DFT results

[MS-B86bl] Ti₃TaSb₂P₂ in P3m1, No. 156: calculated band gap = 0.00 eV